First-principles data

Task: estimate the DFT-r2SCAN result for neutral Zn on the Sn site in Mg₃Zn₂Sn (P4/mmm, tetragonal) (periodic cell with 54 atoms).
Answer: density of states N(E) averaged over approximately E_F ± 0.4 eV 0.325 states/eV per atom

Task: estimate the rMS-RPBEl result for a neutral vacancy on the Nb sublattice (site 2 of 5) in Ta₃Nb₅P₈ (Cm, monoclinic) (periodic cell with 32 atoms).
Answer: density of states N(E) averaged over approximately E_F ± 0.4 eV 0.380 states/eV per atom

Task: estimate the DFT-r2SCAN result for a substitutional Ba impurity at the Ca site in Sr₅Ca₂ (C2/m, monoclinic) (on 1 of 8 sublattice sites).
Answer: density of states N(E) averaged over approximately E_F ± 0.4 eV 1.199 states/eV per atom

Q: What does DFT-HSE06 give for a substitutional Co impurity at the Zn site (5-fold site) in Ba₂MgZn₃Ga₄ (C222, orthorhombic) (on 1 of 9 sublattice sites)?
A: The density of states N(E) averaged over approximately E_F ± 0.4 eV is 0.483 states/eV per atom.

Q: What does DFT-HSE06 give for ZrTaAlC (Imm2, orthorhombic)?
A: The density of states N(E) averaged over approximately E_F ± 0.4 eV is 0.263 states/eV per atom.

Task: estimate the DFT-PBEsol result for AgRh₃Pt₅ (Fmm2, orthorhombic).
Answer: density of states N(E) averaged over approximately E_F ± 0.4 eV 1.577 states/eV per atom

Q: What does r²SCAN+SOC give for Ta₂MoMn (P4/mmm, tetragonal)?
A: The density of states N(E) averaged over approximately E_F ± 0.4 eV is 0.591 states/eV per atom.

Q: What does DFT-PBEsol give for FePt₂Ni (P4mm, tetragonal)?
A: The density of states N(E) averaged over approximately E_F ± 0.4 eV is 1.161 states/eV per atom, the spin polarization near the Fermi level is -25.81 % and the largest local spin magnetic moment μ_spin is 2.853 μ_B.

Q: What does r²SCAN+SOC give for LaZnAl (P4/nmm)?
A: The density of states N(E) averaged over approximately E_F ± 0.4 eV is 0.691 states/eV per atom.

Q: What does rVV10 give for a neutral vacancy on the Ta sublattice (site 1 of 2) in Ta₃RuSe₈ (Cm, monoclinic) (periodic cell with 24 atoms) (remark: doubtful: it relaxed to a cell whose proportions differ from the given one's by over 8%)?
A: The density of states N(E) averaged over approximately E_F ± 0.4 eV is 0.632 states/eV per atom.

Q: What does TM give for La₃Co₂Sn₇ (P2/m, monoclinic)?
A: The density of states N(E) averaged over approximately E_F ± 0.4 eV is 0.638 states/eV per atom.

Q: What does DFT-PBEsol give for CuSbSnS4 (Imma)?
A: The density of states N(E) averaged over approximately E_F ± 0.4 eV is 0.259 states/eV per atom.